Calculated properties

cubic SrTiO3 in Pm-3m, at 4 GPa
functional: LDA
remark: doubtful
hole effective mass m_h* harmonically averaged over directions: 1.143 m₀

carbon dioxide in I-42d
functional: PBE+D3(BJ)
formation energy per atom: -0.9 eV/atom

ZrPtSb2Cl2 in P2/m
functional: r2SCAN
remark: doubtful
D(E) averaged from about 0.2 eV below to about 0.2 eV above E_F: 0.241 states/eV per atom

chalcopyrite magnesium silicon nitride in I-42d
functional: PET-OMat-S+D3(BJ) (machine-learned potential)
mean atomic volume: 11 A^3/atom